Calculated properties

crystal; symmetry; method; result; expt.
Sc3Cu4Sn4; P-43m, cubic; PBE; net magnetic moment μ 0.00 μ_B/atom; -
Li4MgP2; R-3m, rhombohedral; r²SCAN; calculated direct gap E_g^dir 1.82 eV; -
Cr3O8; C2/m, monoclinic; r2SCAN+rVV10; net magnetic moment μ 0.00 μ_B/atom; -
MoAl5; P6322, hexagonal; r²SCAN; "calculated density 4.22 g cm⁻³; formation energy with respect to competing phases -15 meV atom⁻¹; atomization energy per atom 4.20 eV atom⁻¹; DOS at the Fermi level 0.16 per eV per atom"; MoAl5 (phase not stated): density = 3.981 g/cm³ (X-ray)